Calculated properties

At the harmonic transition-state theory on r²SCAN+rVV10//rev-vdW-DF2 level, the reaction HI* → H* + I* on Ru(0001) precovered with 6.9 CH3 per nm² (1.02 nm² cell) (remark: the same calculation in rev-vdW-DF2 missed its lab check on clean surfaces' barriers; the saddle has no imaginary mode on a rigid slab; the saddle is mainly another motion than the bond's breaking) shows a log10 of the forward rate constant in s⁻¹ (200 °C) of 9.1, a log10 of the forward rate constant in s⁻¹ (300 °C) of 9.5, a log10 of the forward rate constant in s⁻¹ (400 °C) of 9.8 and a log10 of the backward rate constant in s⁻¹ (300 °C, per site at unit coverages) of -9.2.

According to harmonic transition-state theory on rev-vdW-DF2, the reaction IrCp(CO)2* → Ir(CO)2* + (Cp)* on Ir(211) precovered with 7.7 O per nm² (1.82 nm² surface supercell) (remark: this method missed its lab check on clean surfaces' barriers; an adsorbed state may be short-lived; the barrier may be too high, as the path starts above the reactants' lowest state; no saddle was found on the path; may be too fast, as any rise to the separated fragments isn't counted) has a log10 of the forward rate constant in s⁻¹ (200 °C) of 10.5, a log10 of the forward rate constant in s⁻¹ (300 °C) of 11.1 and a log10 of the forward rate constant in s⁻¹ (400 °C) of 11.5.

According to harmonic transition-state theory on RPBE//rev-vdW-DF2, the surface reaction RhCl(CO)2* → Rh(CO)2* + Cl* over MnP-structured RhSi(011), Si-terminated, axes b < a < c, with a preadsorbed H density of 12.6 per nm² (1.58 nm² surface supercell) (remark: the layer rearranges into a higher form than its reference, and a lower one may exist; it may split as it lands; may be too fast, as any rise to the separated fragments isn't counted) has a log10 of the forward rate constant in s⁻¹ (200 °C) of 5.0, a log10 of the forward rate constant in s⁻¹ (300 °C) of 6.3 and a log10 of the forward rate constant in s⁻¹ (400 °C) of 7.2.

According to harmonic transition-state theory on r²SCAN+rVV10//rev-vdW-DF2, the reaction Al(CH3CH(CH2)CH3)(acac)* → Al(CH3CH(CH2)CH3)* + acac* on Al/Cu-terminated η2-CuAl(001) (axes b < c < a) (acac: acetylacetonate) (remark: the same calculation in rev-vdW-DF2 missed its lab check on barriers) has a log10 of the forward rate constant in s⁻¹ (200 °C) of -5.6, a log10 of the forward rate constant in s⁻¹ (300 °C) of -2.0, a log10 of the forward rate constant in s⁻¹ (400 °C) of 0.5 and a log10 of the backward rate constant in s⁻¹ (300 °C, per site at unit coverages) of 8.3.

According to harmonic transition-state theory on rev-vdW-DF2, *CHNH2 → *CHNH + *H on the Al/Ru-terminated RuAl(110) facet (remark: this method missed its lab check on barriers) has a log10 of the forward rate constant in s⁻¹ (200 °C) of 5.2, a log10 of the forward rate constant in s⁻¹ (300 °C) of 6.7, a log10 of the forward rate constant in s⁻¹ (400 °C) of 7.7 and a log10 of the backward rate constant in s⁻¹ (300 °C, per site at unit coverages) of -0.6.

At the harmonic transition-state theory on rev-vdW-DF2 level, N(CH3)2* release from Mo((CH3)3CN)2(N(CH3)2)2* to form Mo((CH3)3CN)2(N(CH3)2)* on Mo(110) bearing a coadsorbed Si layer of 11.4 atoms per nm² (1.75 nm² surface supercell) (remark: this method missed its lab check on clean surfaces' barriers; the surface itself rearranges; may be too fast, as any rise to the separated fragments isn't counted) shows a log10 of the forward rate constant in s⁻¹ (200 °C) of 6.2, a log10 of the forward rate constant in s⁻¹ (300 °C) of 7.5, a log10 of the forward rate constant in s⁻¹ (400 °C) of 8.4 and a log10 of the reaction probability per collision from the gas (300 °C) of 0.0.

At the harmonic transition-state theory on rev-vdW-DF2 level, the surface reaction TiI4* + SiI3* → TiI3* + SiI4* on an Si-terminated (210) slab of TiSi (axes b < c < a) (remark: this method missed its lab check on barriers; an adsorbate has partly split; further bonds break past the saddle) shows a log10 of the forward rate constant in s⁻¹ (200 °C, per site at unit coverages) of 8.1, a log10 of the forward rate constant in s⁻¹ (300 °C, per site at unit coverages) of 8.9, a log10 of the forward rate constant in s⁻¹ (400 °C, per site at unit coverages) of 9.4 and a log10 of the backward rate constant in s⁻¹ (300 °C, per site at unit coverages) of 9.3.

According to harmonic transition-state theory on optB88-vdW//rev-vdW-DF2, the splitting of surface-bound Ta(CH3O)4(NH) into surface-bound Ta(CH3O)4 and NH on the nitrogen-terminated (10-11) face of the epsilon phase of TaN (remark: the same calculation in rev-vdW-DF2 missed its lab check on barriers) has a log10 of the forward rate constant in s⁻¹ (200 °C) of 10.6, a log10 of the forward rate constant in s⁻¹ (300 °C) of 11.1, a log10 of the forward rate constant in s⁻¹ (400 °C) of 11.4 and a log10 of the backward rate constant in s⁻¹ (300 °C, per site at unit coverages) of 1.7.

According to harmonic transition-state theory on optB88-vdW//rev-vdW-DF2, dissociation of adsorbed cyclo[C(CH2CH3)CH2CH2CH2CH] into cyclo[C(CH2CH3)CH2CH2CHCH]* and H* on Rh(100) (remark: the same calculation in rev-vdW-DF2 missed its lab check on barriers) has a log10 of the forward rate constant in s⁻¹ (200 °C) of 10.5, a log10 of the forward rate constant in s⁻¹ (300 °C) of 11.0, a log10 of the forward rate constant in s⁻¹ (400 °C) of 11.3, a log10 of the backward rate constant in s⁻¹ (300 °C, per site at unit coverages) of 6.5 and a log10 of the reaction probability per collision from the gas (300 °C) of 0.0.

According to harmonic transition-state theory on r²SCAN+rVV10//rev-vdW-DF2, the reaction Ni(CH2CHCH2)(Cp)* → Ni(Cp)* + CH2CHCH2* on Ni-terminated δ-Ni2Si(100) (axes b < a < c) precovered with 4.8 I per nm² (1.05 nm² surface supercell) (remark: the same calculation in rev-vdW-DF2 missed its lab check on clean surfaces' barriers; a lower path may have been missed; DFT didn't follow the whole path; may be too fast, as any rise to the separated fragments isn't counted) has a log10 of the forward rate constant in s⁻¹ (200 °C) of 2.1, a log10 of the forward rate constant in s⁻¹ (300 °C) of 3.8, a log10 of the forward rate constant in s⁻¹ (400 °C) of 5.0 and a log10 of the reaction probability per collision from the gas (300 °C, if the layer doesn't block it) of -5.7.

At the harmonic transition-state theory on RPBE//rev-vdW-DF2 level, the reaction Al(CH3)(Cp)* → Al(CH3)* + (Cp)* on Al-terminated NiAl(100) (remark: an adsorbate's ring lies on the surface, and has nearly left its metal; no saddle, as the path falls straight to the products) shows a log10 of the forward rate constant in s⁻¹ (200 °C) of 11.7, a log10 of the forward rate constant in s⁻¹ (300 °C) of 12.0 and a log10 of the forward rate constant in s⁻¹ (400 °C) of 12.2.

According to harmonic transition-state theory on RPBE//rev-vdW-DF2, the reaction Ti(N(CH3)2)Cl* → Ti(N(CH3)2)* + Cl* on Si/Ti-terminated Ti5Si3(0001) (remark: the program warned about an electronic state) has a log10 of the forward rate constant in s⁻¹ (200 °C) of 7.7, a log10 of the forward rate constant in s⁻¹ (300 °C) of 8.5, a log10 of the forward rate constant in s⁻¹ (400 °C) of 9.1 and a log10 of the backward rate constant in s⁻¹ (300 °C, per site at unit coverages) of 7.7.

At the harmonic transition-state theory on RPBE//rev-vdW-DF2 level, SiH2Cl2* → SiH2Cl* + Cl* on the Si-terminated NiSi2(111) surface with 7.8 CO/nm² preadsorbed (1.15 nm² surface supercell) (remark: the surface itself rearranges; the layer rearranges into a lower form than its reference; an adsorbed state may be short-lived; the layer has a lower arrangement that the search missed; counts from the reactant's rearranged layer; the top may be too high, as its layer is in a higher form than the reactant's; the layer is metastable; the reactant is unbound in this method, so this means little) shows a log10 of the forward rate constant in s⁻¹ (200 °C) of 4.0, a log10 of the forward rate constant in s⁻¹ (300 °C) of 5.4 and a log10 of the forward rate constant in s⁻¹ (400 °C) of 6.3.

At the harmonic transition-state theory on RPBE//rev-vdW-DF2 level, the surface reaction Al(CH3)3Cl* → Al(CH3)2Cl* + CH3* on θ-phase CuAl2(101) (Al/Cu termination) shows a log10 of the forward rate constant in s⁻¹ (200 °C) of 12.4, a log10 of the forward rate constant in s⁻¹ (300 °C) of 12.5, a log10 of the forward rate constant in s⁻¹ (400 °C) of 12.6 and a log10 of the backward rate constant in s⁻¹ (300 °C, per site at unit coverages) of 7.0.

According to harmonic transition-state theory on RPBE//rev-vdW-DF2, the reaction TaI5* + H* → TaI4* + HI* on Si-terminated TaSi2(10-12) precovered with 13.8 H per nm² (1.53 nm² cell) (remark: the surface itself rearranges; the layer rearranges into a higher form than its reference, and a lower one may exist; only an estimate, as no saddle converged; may be too fast, as any rise to the separated fragments isn't counted) has a log10 of the forward rate constant in s⁻¹ (200 °C, per site at unit coverages) of -8.5, a log10 of the forward rate constant in s⁻¹ (300 °C, per site at unit coverages) of -4.8 and a log10 of the forward rate constant in s⁻¹ (400 °C, per site at unit coverages) of -2.2.

At the harmonic transition-state theory on optB88-vdW//rev-vdW-DF2 level, the reaction N(CH3)2* → CH3NCH2* + H* on Al-terminated D023-ZrAl3(110) (remark: the same calculation in rev-vdW-DF2 missed its lab check on barriers) shows a log10 of the forward rate constant in s⁻¹ (200 °C) of -1.1, a log10 of the forward rate constant in s⁻¹ (300 °C) of 1.4, a log10 of the forward rate constant in s⁻¹ (400 °C) of 3.3 and a log10 of the backward rate constant in s⁻¹ (300 °C, per site at unit coverages) of 8.8.